Calculated properties

Formula & Space group & System & Method & Result \\
\hline
rock-salt InP & Fm-3m, cubic & ε_[111] = -2.25%, uniaxial & LDA & electronic DOS in a window of about ±0.2 eV centered on the Fermi energy 0.541 states/eV per atom; ⟨v$_F$⟩ 7.514 10⁵ m/s; strain energy 3.080 meV atom⁻¹; uniaxial tensile stress (negative in compression) -2.154 GPa \\
Al$_3$Co$_2$ & P-3m1, trigonal & - & TM & electronic DOS in a window of about ±0.2 eV centered on the Fermi energy 0.789 states/eV per atom \\